Computed values

1. interface of MgTe with Mg$_{0.6875}$Hg$_{0.3125}$Te on CdTe(110): HSE06 + SOC E$_c$(Mg0.6875Hg0.3125Te) - E$_c$(MgTe) -0.906 eV, E$_v$(MgTe) - E$_v$(Mg0.6875Hg0.3125Te) -0.428 eV, computed band gap E$_g$ of MgTe 2.891 eV, computed band gap E$_g$ of Mg0.6875Hg0.3125Te 1.557 eV
2. GaSe/MoSi$_2$N$_4$ vdW heterojunction: r2SCAN+rVV10 interlayer binding energy 15.92 meV Å⁻², separation between the two sheets 3.428 Å, interface dipole potential step 0.106 eV
3. film of CuZn(110) on K2NiF4-type Sr$_2$TiO$_4$(001): r2SCAN+rVV10 with HSE06 band edges φ$_{Bn}$ 1.41 eV
4. I-42d MgGeP2(110) on I-42d ZnSiAs2(110): hybrid DFT (HSE06) (remark: not checked against measurements) E$_v$(MgGeP$_2$) - E$_v$(ZnSiAs$_2$) -0.65 eV, E$_c$(MgGeP$_2$) - E$_c$(ZnSiAs$_2$) -0.26 eV
5. Ti4P3 on 6H-SiC(000-1): r2SCAN with HSE06 band edges (remark: this method failed its lab check) φ$_{Bn}$ 0.97 eV, φ$_{Bp}$ 1.94 eV
6. interface of In$_{0.875}$Ga$_{0.125}$As$_{0.375}$Sb$_{0.625}$ with InSb on In$_{0.625}$Ga$_{0.375}$Sb(001): HSE06 + SOC (remark: a layer has next to no gap) E$_c$(InSb) - E$_c$(In$_{0.875}$Ga$_{0.125}$As$_{0.375}$Sb$_{0.625}$) 0.416 eV, E$_v$(In$_{0.875}$Ga$_{0.125}$As$_{0.375}$Sb$_{0.625}$) - E$_v$(InSb) -0.212 eV, computed band gap E$_g$ of In$_{0.875}$Ga$_{0.125}$As$_{0.375}$Sb$_{0.625}$ -0.090 eV, computed band gap E$_g$ of InSb 0.113 eV
7. cubic ScB$_{12}$(111)/hexagonal MoSe$_2$(0001) Schottky contact: r2SCAN+rVV10 with HSE06 band edges (remark: this method failed a lab check: a barrier's change between two metals on one substrate) φ$_{Bn}$ 0.67 eV, φ$_{Bp}$ 0.74 eV
8. substitutional Te on the Si site at the C49-TiSi$_2$(021)/Si(110) interface, 1.19×10¹⁴ atoms/cm²: hybrid DFT (HSE06) (remark: the contact is strongly strained; an idealized interface; the same calculation in r2SCAN failed its lab check) relative energy when substituting for Si in the bulk-like region of Si (main interface site = 0) 2.67 eV, relative energy (Si site in the 3rd Si atomic layer vs. main interface site) 1.42 eV, energy with respect to the main interfacial site when replacing Si in the first atomic layer of silicon 0.00 eV, −E$_{seg}$ for a dopant on the Si site in bulk C49-TiSi$_2$, with E$_{seg}$ = E(main interface site) − E(bulk) 2.02 eV
9. rhombohedral Ga$_2$O$_3$(0001)/orthorhombic RuP$_2$(010) heterojunction: r2SCAN+rVV10 with HSE06 band edges E$_v$(Ga$_2$O$_3$) - E$_v$(RuP$_2$) -3.46 eV, E$_c$(Ga$_2$O$_3$) - E$_c$(RuP$_2$) 0.12 eV
10. R-3m Bi3Se4(0001) on Ibam SiSe2(100): r2SCAN+rVV10 (remark: this method failed a lab check: work of separation) ideal work of separation (W$_{sep}$) 0.14 J/m^2
11. tetragonal BaS$_3$(001) on cubic Sc$_2$O$_3$(100): r2SCAN+rVV10 ideal work of separation (W$_{sep}$) 0.87 J/m^2, shortest nearest-neighbor distance across the interface 1.74 Å, interfacial dipole energy 0.37 eV
12. film of RuAl(110) on Sc-terminated aluminium diboride-type ScB$_2$(11$\bar{2}$1): r2SCAN+rVV10 separation work 2.89 J/m^2, min(W$_{sep}$, 2γ_metal) 2.89 J/m^2, contact angle (CA) 86 °, separation between the metal and substrate slabs 1.91 Å
13. tetragonal AlGaAs$_2$(100) [zincblende (110)]/zircon-type CaCrO$_4$(101) heterojunction: r2SCAN+rVV10 with HSE06 band edges E$_v$(AlGaAs$_2$) - E$_v$(CaCrO$_4$) 3.24 eV, E$_c$(AlGaAs$_2$) - E$_c$(CaCrO$_4$) 1.43 eV
14. Co$_3$Lu/a-HfO$_2$ stack: DFT (r2SCAN) (remark: a learned potential made the glass; this method failed a lab check: effective work function on HfO₂) effective workfunction Φ$_{eff}$ 3.608 eV
15. tetragonal ZnGeAs$_2$(101)/tetragonal ZnSnP$_2$(101) heterojunction, fit 3: r2SCAN+rVV10 with dielectric-dependent hybrid r2SCAN band edges (remark: not checked against measurements) E$_v$(ZnGeAs$_2$) - E$_v$(ZnSnP$_2$) 0.45 eV, E$_c$(ZnGeAs$_2$) - E$_c$(ZnSnP$_2$) -0.35 eV
16. film of Ir(001) on zircon-type YVO$_4$(100): r2SCAN+rVV10 (remark: this method failed a lab check: a work of adhesion's change between two substrates) separation work 1.12 J/m^2, min(W$_{sep}$, 2γ_metal) 1.12 J/m^2, contact angle (CA) 133 °